Compound & System & Method & Remark & lg(r$_{net}$ / s⁻¹) per site, competing pathways excluded, T = 150 °C & lg(r$_{net}$ / s⁻¹) per site, competing pathways excluded, T = 250 °C & lg(r$_{net}$ / s⁻¹) per site, competing pathways excluded, T = 350 °C \\
\hline
OH-terminated amorphous SiO$_{2}$ (4.1 OH nm⁻²) & reaction [C2F3O2]* + Ru(EtCp)2 → EtCp* + [C2F3O2]Ru(EtCp) (Ru(EtCp)2 = bis(ethylcyclopentadienyl)ruthenium) at a full inhibitor layer of CF3COOH (bound by CF3COOH + OH* → C2O2F3* + H2O; 3.4 per nm²), cell footprint 1.45 nm², gas pressure set to 10 Pa & transition-state theory on rev-vdW-DF2//r²SCAN+rVV10 & not checked against measurements; crowded by its periodic images; from a constrained structure, not a true saddle; one patch of a glass that a learned potential made; the slab has a lower form; with estimated vibrations & -36.6 & -30.2 & -25.9 \\